Computed values

monoclinic Ni4AgSb (No. 12) was studied in SOGGA11, where its E_form equals -0.02 eV/atom.

orthorhombic CuHg2BSe2S2 (No. 31) was studied in GGA-PBEsol, where its E_form equals -0.22 eV/atom.

hexagonal ZrAuZn4 (No. 191) was studied in SevenNet-l3i5 (machine-learned potential), where its E_form equals -0.33 eV/atom.

Within HSE06 hybrid DFT, cubic Ti6PtPd (No. 200) is found to have an E_form of -0.53 eV/atom.

Within r²SCAN+SOC, trigonal Al3BN2Sb2 (No. 156) is found to have an E_form of -0.35 eV/atom.

Within rVV10+SOC, hexagonal CsY2TlTe4 (No. 187) is found to have an E_form of -1.21 eV/atom.

Within BLYP, orthorhombic BaCu2HfTe4 (No. 23) (remark: doubtful: it includes the strain energy of another functional's geometry) is found to have an E_form of -0.74 eV/atom.

tetragonal Y2RuAl (No. 123) was studied in HSE06 hybrid DFT, where its E_form equals -0.52 eV/atom.

Within GGA-PBEsol, MoTiCN (P2/m) is found to have an E_form of -0.84 eV/atom.

Within PET-MAD-S 1.6 (machine-learned potential), orthorhombic InAlAsBi (No. 17) is found to have an E_form of -0.21 eV/atom.

Within GGA-PBEsol, rhombohedral Ga5P3Sb2 (No. 160) is found to have an E_form of -0.22 eV/atom.

Within HSE06 hybrid DFT, tetragonal BaGaGeF (No. 129) is found to have an E_form of -1.76 eV/atom.

Within LAK, NbMo2SiC4 (P3m1) is found to have an E_form of 0.09 eV/atom.

Tl2HSBr (P21/m) was studied in r2SCAN meta-GGA, where its E_form equals -0.62 eV/atom.

monoclinic SnGe3Se8 (No. 5) was studied in GGA-PBEsol, where its E_form equals -0.23 eV/atom.

Within GGA-PBEsol, rhombohedral RbAcSeTe (No. 160) is found to have an E_form of -1.61 eV/atom.

Within DFT-LDA, Nb2SeS3 (Cm) (remark: doubtful: it includes the strain energy of another functional's geometry) is found to have an E_form of -1.15 eV/atom.

Nb3Se2Te4 (P3m1) was studied in r²SCAN+rVV10, where its E_form equals -0.65 eV/atom.

tetragonal HfZr2Ru3 (No. 123) was studied in OFR2, where its E_form equals -0.71 eV/atom.

Within HSE06 hybrid DFT, monoclinic CuBi2ReO6 (No. 12) is found to have an E_form of -1.05 eV/atom.

monoclinic Cu3PSSe3 (No. 8) was studied in DFT-LDA, where its E_form equals -0.20 eV/atom.

Within optPBE-vdW, orthorhombic MoCu3 (No. 59) is found to have an E_form of 0.35 eV/atom.

Within AM05, tetragonal ScNbAs (No. 129) (remark: doubtful: it includes the strain energy of another functional's geometry) is found to have an E_form of -0.90 eV/atom.

orthorhombic YLuRu4Ge2Si2 (No. 38) was studied in HSE06 hybrid DFT, where its E_form equals -0.93 eV/atom.

orthorhombic CsKAgAs (No. 40) was studied in PBEsol+D3(BJ), where its E_form equals -0.36 eV/atom.

Within DFT-LDA, tetragonal AuCu2In (No. 123) (remark: doubtful: it includes the strain energy of another functional's geometry) is found to have an E_form of -0.07 eV/atom.

Ti3Se2Te4 (P-3m1) was studied in r²SCAN+D3(BJ), where its E_form equals -0.97 eV/atom.

tetragonal SrMgTi2N4 (No. 99) was studied in r2SCAN meta-GGA, where its E_form equals -1.41 eV/atom.

monoclinic WInO4 (No. 14) was studied in HSE06 hybrid DFT, where its E_form equals -1.76 eV/atom.

TiRhAs (F-43m) was studied in OFR2, where its E_form equals -0.95 eV/atom.

Within optB88-vdW, trigonal MgZnMo2N4 (No. 164) (remark: doubtful: it includes the strain energy of another functional's geometry) is found to have an E_form of -0.98 eV/atom.

orthorhombic Nb2MoAl9 (No. 69) was studied in PET-OMat-S (machine-learned potential), where its E_form equals -0.38 eV/atom.